Simulation summary

Within r²SCAN, Pb3MgTeSSe2 in C2/m is found to have a theoretical density of 7.167 g/cc, an avg. NN distance rNN of 2.967 angstrom, a lattice parameter along the a axis of 28.37 angstrom, a b-axis length of 4.277 angstrom, a cell length c of 7.388 angstrom and a β angle of the conventional unit cell of 95.04 °.
Within MS-PBEl, monoclinic Si2H8N2 in #14 is found to have an average electron effective mass of 0.70 m_0.